Computed values

## intermetallic CaMg<sub>8</sub>Pd<sub>4</sub> (space group I4/mmm, tetragonal)
DFT-r2SCAN results
mean atoms-in-molecules (AIM) basin volume for Ca: 15.4 Å3
mean atoms-in-molecules (AIM) basin volume for Mg: 9.0 Å3
mean atoms-in-molecules (AIM) basin volume for Pd: 40.4 Å3

## MnSr<sub>2</sub>Ge<sub>2</sub>O<sub>7</sub> (space group P-42<sub>1</sub>m, tetragonal)
r2SCAN+U results
mean atoms-in-molecules (AIM) basin volume for Sr: 17.7 Å3
mean atoms-in-molecules (AIM) basin volume for Mn: 12.1 Å3
mean atoms-in-molecules (AIM) basin volume for Ge: 8.5 Å3
mean atoms-in-molecules (AIM) basin volume for O: 16.9 Å3

## intermetallic Ta<sub>5</sub>Nb<sub>4</sub>In<sub>2</sub> (space group C2/m, monoclinic)
DFT-r2SCAN results
mean atoms-in-molecules (AIM) basin volume for Ta: 18.7 Å3
mean atoms-in-molecules (AIM) basin volume for Nb: 17.5 Å3
mean atoms-in-molecules (AIM) basin volume for In: 20.6 Å3

## intermetallic TaNbMoFe (space group F-43m, cubic)
DFT-r2SCAN results
mean atoms-in-molecules (AIM) basin volume for Ta: 15.5 Å3
mean atoms-in-molecules (AIM) basin volume for Nb: 14.4 Å3
mean atoms-in-molecules (AIM) basin volume for Mo: 18.0 Å3
mean atoms-in-molecules (AIM) basin volume for Fe: 14.3 Å3

## intermetallic YHfNi<sub>2</sub>Al<sub>4</sub> (space group Amm2, orthorhombic)
DFT-r2SCAN results
mean atoms-in-molecules (AIM) basin volume for Y: 14.8 Å3
mean atoms-in-molecules (AIM) basin volume for Hf: 16.4 Å3
mean atoms-in-molecules (AIM) basin volume for Ni: 25.3 Å3
mean atoms-in-molecules (AIM) basin volume for Al: 12.2 Å3

## TiFeAl (space group Pnma)
DFT-r2SCAN results
mean atoms-in-molecules (AIM) basin volume for Ti: 11.0 Å3
mean atoms-in-molecules (AIM) basin volume for Fe: 19.9 Å3
mean atoms-in-molecules (AIM) basin volume for Al: 11.6 Å3

## FeSrTeO<sub>6</sub> (space group C2, monoclinic)
r2SCAN+U results
mean atoms-in-molecules (AIM) basin volume for Sr: 17.7 Å3
mean atoms-in-molecules (AIM) basin volume for Fe: 7.0 Å3
mean atoms-in-molecules (AIM) basin volume for Te: 8.6 Å3
mean atoms-in-molecules (AIM) basin volume for O: 15.1 Å3

## nickel gallium sulfide (NiGa<sub>2</sub>S<sub>4</sub>) (space group C2, monoclinic)
DFT-r2SCAN results
mean atoms-in-molecules (AIM) basin volume for Ni: 13.0 Å3
mean atoms-in-molecules (AIM) basin volume for Ga: 12.4 Å3
mean atoms-in-molecules (AIM) basin volume for S: 26.6 Å3